Calculations on the HNC + O⁻ channel of DEA to gaseous HNCO (parent molecule: isocyanic acid) with PBE0-D3(BJ)//ωB97X-D3(BJ) (remark: not checked against measurements) yield a thermochemical threshold energy at 0 K of 4.63 eV.
With r²SCAN, we obtain for the bcc Mo(110) / 4 atomic planes of W2N (fcc metal with ordered N in half of its octahedral holes)(001) / bcc Mo(110) junction (layers given from bottom to top, coincidence supercell of 8:3:8 surface cells, strain ≤ 2.6%, close-packed directions rotated by 8° then 8° from one crystal to the next) (remark: an idealized interface; a layer is distorted or partly rebuilt; a lower structure may exist) an interlayer spacing (between the W2N and the upper Mo) of 2.10 Å, a shortest N-Mo distance (between the W2N and the upper Mo) of 2.10 Å and a shortest W-Mo distance (between the W2N and the upper Mo) of 2.54 Å.
With scalar-relativistic r²SCAN, we obtain for a two-atom system of uncharged In and Xe in free space (spin-polarized (unrestricted), lowest state found) a net number of unpaired spins (2.6 Å apart) of 1, a net number of unpaired spins (2.8 Å apart) of 1, a net number of unpaired spins (3 Å apart) of 1, a net number of unpaired spins (3.25 Å apart) of 1 and a net number of unpaired spins (3.5 Å apart) of 1.
Calculations on the gas-phase addition Mo((CH3)3CN)2(N(CH3)2)2 + H2 → MoH((CH3)3CNH)((CH3)3CN)(N(CH3)2)2 with transition-state theory with Eckart tunneling on PBE0-D3(BJ)//ωB97X-D3(BJ) (remark: not checked against measurements; may be far slower at low pressure) yield a log10 of the rate constant in cm³ molecule⁻¹ s⁻¹ (100 °C, high-pressure limit) of -33.3, a log10 of the rate constant in cm³ molecule⁻¹ s⁻¹ (200 °C, high-pressure limit) of -29.2, a log10 of the rate constant in cm³ molecule⁻¹ s⁻¹ (300 °C, high-pressure limit) of -26.5 and a log10 of the rate constant in cm³ molecule⁻¹ s⁻¹ (400 °C, high-pressure limit) of -24.4.
Calculations on the reaction O-[C5H13O2Si]* + Hf(NMe2)4 → O-Hf(NMe2)3* + [C5H13O2Si]NMe2 (Hf(NMe2)4 = tetrakis(dimethylamido)hafnium) at a full inhibitor layer of trimethoxy(propyl)silane (bound by Si(nPr)(OMe)3 + H* → SiC5H13O2* + CH4O; 2.8 per nm²), less one molecule per cell, on amorphous SiO2 surface with an OH density of 4.1 nm⁻² (surface cell area 1.45 nm², p = 10 Pa) with transition-state theory on optB88-vdW//r²SCAN+rVV10 (remark: not checked against measurements; an unconfirmed saddle; one patch of a glass that a learned potential made; the slab has a lower form; with estimated vibrations) yield a log10 of the net rate per site in s⁻¹, ignoring competing reactions (150 °C) of -16.8, a log10 of the net rate per site in s⁻¹, ignoring competing reactions (250 °C) of -14.5 and a log10 of the net rate per site in s⁻¹, ignoring competing reactions (350 °C) of -12.8.
With PBE0-D3(BJ), we obtain for the gas-phase reaction ZnMe(NMe2) → ZnMe + NMe2 (remark: not checked against measurements) a bond dissociation enthalpy at 298 K of 273.2 kJ/mol and a reaction entropy at 298 K and 1 bar of 162 J/(mol K).
Calculations on B at an interstitial site in Rh1 Si1 (Pnma, no. 62) (additional low-energy B_i geometry, neighbours Rh ×3 and Si ×4, nearest pristine-lattice Rh site at 1.66 Å) with r²SCAN+rVV10 on rescaled r²SCAN geometries (remark: not checked against measurements) yield a relative energy (above r2SCAN's most stable site, which has B next to 4 Si and 5 Rh; without zero-point energy) of 0.15 eV.
Calculations on EtI adsorbed on W(110), with half a layer of O in threefold hollows (2×1) (adsorbed as the whole molecule, 0.88 per square nanometre) with r²SCAN+rVV10 (remark: not checked against measurements) yield an adsorption energy (negative if bound) of -0.95 eV.